Simulation summary

Within LAK with a full core hole on r²SCAN geometries, an O atom (neighbours Ga at 1.88 Å (which has 4 O), In at 2.12 Å (5 O), In at 2.24 Å (6 O), In at 2.65 Å (6 O)) in amorphous In-Ga-Zn oxide (In:Ga:Zn = 2:1:1) (defect-free, quenched sample 6, 1 eV broadening, energy scale calibrated to ZnO's measured peak) (remark: such values missed their lab check; a learned potential made the glass) is found to have a X-ray absorption onset E_onset at the O K edge (0.25 Mb criterion) of 531.62 eV, a centroid energy of the O K-edge absorption spectrum between 528 and 548 eV of 538.40 eV, an energy of the 1st of 4 peaks in the oxygen K-edge X-ray absorption spectrum of 534.3 eV, an O K-edge absorption peak energy (2nd of 4 peaks) of 538.2 eV, a position of the 3rd of 4 oxygen K-edge X-ray absorption peaks of 543.7 eV and a location of the 4th of 4 maxima in the O K-edge absorption cross-section of 546.7 eV. Within HISS, interstitial O near the interface of amorphous HfO2 on amorphous In3GaZn2O8 (1.0 Å into the amorphous HfO2 from interface 1, bonded to 2 Hf + 1 O + 1 Zn at charge +2, bonded to 1 Hf + 1 In + 1 Zn at charge -2, Fermi level at the VBM of amorphous In3GaZn2O8, against O2 molecules) (remark: one site in one model; not checked against measurements) is found to have a formation energy (q = +1) of -0.92 eV, a formation energy (q = 0) of 0.65 eV, a formation energy (q = -1) of 3.22 eV and a formation energy (q = -2) of 4.87 eV. The reaction Sc(Me2amd)3* + 3 H* (on O) → Sc vacancy holding 3 H + Sc(Me2amd)3(g) (Me2amd = N,N'-dimethylacetamidinate) at a top Sc atom (originally bonded to 5 O) on clean Sc2O3(111) surface of the bixbyite phase (in-plane supercell area: 1.67 nm2) was studied in rev-vdW-DF2//r²SCAN+rVV10 (remark: not checked against measurements; a state may be metastable), where its energy to desorb the etch product equals 2.65 eV. The O–vacancy complex (O(P)–v(Ga)) in 3C-GaP (charge 0, C3v symmetry, local vibrational mode: the highest of 2, 2-fold degenerate) was studied in RPBE at r²SCAN's lattice, where its harmonic vibrational frequency (64-site supercell, single k-point) equals 422 cm^-1. interstitial C near the interface of nitrided SiO2 on 4H-SiC(11-20) (2.3 Å into the 4H-SiC from interface 2, bonded to 1 C + 1 N + 1 Si at charge +2, bonded to 4 Si at charge -1) was studied in TASK (remark: one site in one model; the defect moves or rebonds away from this site; its depth differs with its charge; the same calculation in HSE06 missed its lab check), where its effective correlation energy U (negative for negative-U behavior), charge state +1 equals 1.87 eV and its effective correlation energy U (negative for negative-U behavior), charge state 0 equals 1.86 eV. a free-standing (111) film of 6 cation layers cut from monoclinic (P21/c) Hf0.5Zr0.5O2 (Hf and Zr in alternate planes, bare, doped with 2 Gd for Hf and 1 O vacancy per 49 Å² cell, dopants in the middle layers) was studied in LDA on r²SCAN+rVV10 geometries (remark: not checked against measurements), where its dissolution energy of bixbyite Gd2O3 with displaced host cations forming monoclinic HfO2 equals 0.635 eV per Gd and its abs. change in face-to-face E_vac offset (doped vs. undoped) equals 0.24 eV. An O atom (bonded to 1 In and 2 Zn at 1.90 to 2.05 Å) in amorphous indium gallium zinc oxide with an atomic ratio of In:Ga:Zn = 5:1:3 (melt-quench model no. 5, without defects) was studied in HSE06 on r²SCAN geometries (remark: such values missed their lab check; a learned potential made the glass), where its oxygen-17 quadrupolar coupling C_Q equals 4.65 MHz. Within r²SCAN+rVV10 on rescaled rev-vdW-DF2 geometries, H substituting for one Ru atom in the top layer of the Al/Ru-terminated RuAl(110) surface (H at the side of the vacancy, vacancy formation included) (remark: the same calculation in rev-vdW-DF2 missed its lab check on pure metals; the slab may have a lower magnetic state) is found to have a replacement energy of Ru by H, with ½ H2(g) as the H source and solid Ru as the Ru reservoir of -0.18 eV and a segregation energy relative to the equivalent site 4.2 Å below the surface (negative if this site is favored) of -1.89 eV. A Bi-for-Sc substitution in ordered Sc0.125Al0.875N (Cm, no. 8) (ordered alloy) was studied in r2SCAN meta-GGA, where its d_min(Bi–N), q = +2 equals 2.07 angstrom, its off-center distance of the Bi dopant, charge state +2 equals 0.03 angstrom, its d_min(Bi–N), q = 0 equals 2.18 angstrom, its off-center distance of the Bi dopant, charge state 0 equals 0.16 angstrom, its d_min(Bi–N), q = -1 equals 2.21 angstrom and its off-center distance of the Bi dopant, charge state -1 equals 0.32 angstrom. Within harmonic transition-state theory on RPBE//rev-vdW-DF2, Cl elimination from adsorbed SiH2Cl2 to adsorbed SiH2Cl on Si-terminated Mo3Si(110) already carrying 8.9 Cl/nm² (periodic surface cell of 1.35 square nanometres) (remark: the layer rearranges into a higher form than its reference, and a lower one may exist; DFT didn't follow the whole path) is found to have a log10 of the reverse rate coefficient in s⁻¹ per surface site at 300 °C, for unit coverages of the reacting species of 5.4 and a log10 of the probability of reaction per impinging gas molecule at 300 °C, provided the layer does not block it of -43.6. Within HSE06 ΔSCF on r²SCAN+rVV10 geometries, a Ti atom (in Cl3Ti; bonded to 3 Cl, and to 2 O of the surface) of the adsorbed product of the step O-H* + TiCl4 → O-TiCl3* + HCl on hydroxylated bixbyite Y2O3(111) surface with 3.1 bridging OH groups per nm² (at a coverage of 0.52/nm²) (remark: not checked against measurements; the product may have lower forms; less sure, as electrons probably drifted into a level that the hole pulls down; less sure for a transition metal in a compound) is found to have a Ti 2p3/2 core-level shift with respect to Ti bound to 4 Cl atoms in gaseous TiCl4 of -4.08 eV. Within PBEsol on HSE06 geometries, a Mn-for-Si substitution in sinoite (Si2N2O) (charge +1, spin 1, about C1 symmetry, nucleus: Mn with 1 O at 1.68 Å and 3 N at 1.75 to 1.76 Å, part of the defect and with the most spin) is found to have an atomic spin population (Voronoi partitioning) of 1.635 electrons. K on Nb's site in ferroelectric LiNbO3 (R3c) (with the pure elements as reservoirs) was studied in HSE06 hybrid DFT (remark: a hybrid suits this metal reservoir poorly; not checked against measurements), where its defect formation energy at the valence band maximum (q = -4) equals 20.38 eV. Within r²SCAN on r²SCAN+rVV10 geometries, substitutionally As-doped HfS2 (P-3m1, 1.04% of S sites, 3.1×10²⁰ cm⁻³) (bulk layered material, ordered neutral dopants, lattice constants fixed at pristine r2SCAN+rVV10 values, SOC neglected) (remark: not checked against measurements; the valence band edge is ill-defined) is found to have a calculated mean energy of the second-lowest minority-spin in-gap impurity band relative to the VBM of 0.64 eV, a calculated lowest energy of the second-lowest minority-spin intragap impurity band above the VB edge of 0.61 eV, a calculated E_top − E_VBM of the second-lowest minority-spin impurity band in the gap of 0.67 eV, a fractional occupancy of the second-lowest impurity band in the band gap, minority spin of 0.0 %, an As share of the second-lowest minority-spin impurity band in the gap of 33 % and a projected weight on the arsenic dopant's neighbours of the second-lowest minority-spin impurity band in the band gap of 21 %. Within RPBE//rev-vdW-DF2, NH3 adsorbed on Al-terminated NiAl(100) (remark: the same calculation in rev-vdW-DF2 missed its lab check on binding energies) is found to have a ΔG_ads (harmonic approximation, 200 °C, 10 Pa) of 0.21 eV, a ΔG_ads (harmonic approximation, 300 °C, 10 Pa) of 0.43 eV and a ΔG_ads (harmonic approximation, 400 °C, 10 Pa) of 0.64 eV. the Co(CO)3(NO)* → Co(CO)2(NO)* + CO* step on a mixed Al/Co-terminated CoAl(110) slab carrying 4.4 co-adsorbed CH3 per nm² (periodic surface cell of 0.91 square nanometres) was studied in harmonic transition-state theory on optB88-vdW//rev-vdW-DF2 (remark: the same calculation in rev-vdW-DF2 missed its lab check on clean surfaces' barriers; the layer rearranges into a higher form than its reference, and a lower one may exist; the saddle has no imaginary mode on a rigid slab; may be too fast, as any rise to the separated fragments isn't counted; further bonds break past the saddle), where its log10 of the forward rate constant in s⁻¹ at 200 °C equals 12.4, its log10 of the forward rate constant in s⁻¹ at 300 °C equals 12.4 and its log10 of the forward rate constant in s⁻¹ at 400 °C equals 12.5. CH3CH(CH3)OH adsorbed on Pt(111) was studied in rev-vdW-DF2 (remark: this method missed its lab check), where its adsorption energy E_ads (negative = bound) equals -0.75 eV and its formation energy relative to CH4(g), H2O(g) and H2(g) equals 1.38 eV. Within optB86b-vdW on r²SCAN geometries, In migration by the vacancy mechanism in HfC (Fm-3m) (on Hf's site, paired with a vacancy of Hf) (remark: not checked against measurements; a lower resting form isn't counted; a lower path may be missing; activation energies built on it missed their lab check) is found to have a migration energy for three-dimensional diffusion of 5.12 eV and a highest saddle-point energy for solute jumps, relative to the most stable solute–vacancy pair of 2.92 eV. the gas-phase reaction between MoOCl4 and SiHCl yielding the insertion product MoO(SiHCl2)Cl3 was studied in collision theory for hard spheres 5 Å across (remark: not checked against measurements; no saddle was found, and the real rate may be far lower; may be far slower at low pressure), where its upper limit to log₁₀ k at 100 °C (high-pressure limit, k in cm³ molecule⁻¹ s⁻¹) equals -9.5, its upper limit to log₁₀ k at 200 °C (high-pressure limit, k in cm³ molecule⁻¹ s⁻¹) equals -9.5, its upper limit to log₁₀ k at 300 °C (high-pressure limit, k in cm³ molecule⁻¹ s⁻¹) equals -9.4 and its upper limit to log₁₀ k at 400 °C (high-pressure limit, k in cm³ molecule⁻¹ s⁻¹) equals -9.4. Within HSE06 ΔSCF on r²SCAN+rVV10 geometries, a surface Hf atom (bonded to 6 O, and to O of the adsorbate; 1.1 Å below the adsorbate-free surface's top heavy atom; one of 3 alike) beside intact adsorbed W(CO)6 on pristine (-111) facet of m-HfO2 (at a coverage of 0.76/nm²) (remark: its lab check passed, but had no case like this; its calibration, in a metal, may not carry over; less sure for a transition metal in a compound) is found to have a binding energy Eb of the hafnium 4f7/2 level with respect to the vacuum level of the surface without adsorbates (calibrated to one measured line) of 21.74 eV. a Si vacancy with 4 added H near the amorphous SiO2/amorphous InGaZnO4 interface (z = 1.8 Å into amorphous SiO2, with z = 0 at interface 1) was studied in HSE06 hybrid DFT (remark: one site in one model; includes a wider rearrangement of the stack; an unsure charge correction; not checked against measurements), where its E_bind(4 H) referenced to free atoms, positive for binding, at EF = EC of a-InGaZnO4 equals 15.66 eV. An O atom (bonded to 3 Hf at 1.99 to 2.16 Å; 2.7 Å from the defect's centre; 4.4 Å into the monoclinic HfO2(010) from the electrode's outer plane) at H on O's site (1.7 Å into the monoclinic HfO2(010) from the electrode's outer plane) in a stack of Pt(111)/m-HfO2(010)/Pt(111) MIM stack was studied in LAK ΔSCF on r²SCAN geometries (remark: atoms' shifts narrowly missed their lab check; one small model of the interface), where its EB(O 1s, with defect) − EB(O 1s, same atom without defect) equals 0.34 eV. Within harmonic transition-state theory on r²SCAN+rVV10//rev-vdW-DF2, the reaction MoH2(EtCp)2* → MoH2(cyclo[C(CH2CH2)CHCHCHCH])(EtCp)* + H* on Mo(110) precovered with 9.1 H per nm² (1.75 nm² cell) (remark: the same calculation in rev-vdW-DF2 missed its lab check on clean surfaces' barriers; may be too fast, as any rise to the separated fragments isn't counted) is found to have a log10 of the probability of reaction per impinging gas molecule at 300 °C, provided the layer does not block it of 0.0. Within HSE06 on r²SCAN geometries, a Zn atom (with a share of the trapped electrons; neighbours O at 1.90 and 2.05 Å; nearest metal Zn at 2.45 Å; 1.75 Å from the defect) at an O vacancy (charge 0; the missing O was bonded to 1 In and 3 Zn; nearest metals Zn at 1.8 Å, Zn at 1.9 Å, In at 2.2 Å, Zn at 2.8 Å and Zn at 3.4 Å) in amorphous indium-zinc oxide (1:3 In:Zn) (remark: such values missed their lab check; a learned potential made the glass) is found to have a C_Q(⁶⁷Zn) of 40.7 MHz and an asymmetry parameter η of the electric field gradient tensor of 0.72.